Computed values

Formula  Space group  Case  Method  Remark  Result  experiment
monoclinic C4H6N6Se3  C2/c, no. 15  -  mBEEF  -  harmonic mean of the directional hole effective masses 2.101 mₑ  -
scotlandite (PbSO3)  -  -  TPSS  -  harmonic mean of the directional hole effective masses 2.256 mₑ  -
rhombohedral Li6UO6  R-3m, no. 166  +3% (0001) biaxial strain  HSE06  doubtful  harmonic mean of the directional hole effective masses 2.552 mₑ  -
orthorhombic Cu2MnTiS4  Fmm2, no. 42  keeping the Cu2MnZrS4 lattice  HISS  doubtful  harmonic mean of the directional hole effective masses 2.497 mₑ  -
cubic Xe  Im-3m, no. 229  -  rVV10  doubtful  harmonic mean of the directional hole effective masses 1.183 mₑ  -
orthorhombic NaHg2GaS4  Ama2, no. 40  -  optB88-vdW  doubtful  harmonic mean of the directional hole effective masses 0.561 mₑ  -
MnI2  C2/m  on the lattice of MnAt2  HSE06+D3(BJ)  -  harmonic mean of the directional hole effective masses 0.752 mₑ; maximum local spin moment 4.713 μ_B  unstrained MnI2 (hexagonal, P-3m1): ordered moment = 4.6 μB (for Mn, neutron diffraction)
trigonal Ba2PbTe3  P-3m1, no. 164  +2% (0001) biaxial strain  PBEsol  doubtful: two programs disagree under PBEsol  harmonic mean of the directional hole effective masses 1.387 mₑ  -
rhombohedral LuGaB2O6  R-3, no. 148  -  TASK  -  harmonic mean of the directional hole effective masses 1.820 mₑ  -
monoclinic Cd2Zn6SeSTe6  Cm, no. 8  -  PBEsol  -  harmonic mean of the directional hole effective masses 0.185 mₑ  -
K2BaCd2Se4  C2/m  -  MGGAC  doubtful  harmonic mean of the directional hole effective masses 0.978 mₑ  -
RbAlSbH  P63mc  -  revTPSS  -  harmonic mean of the directional hole effective masses 0.271 mₑ  -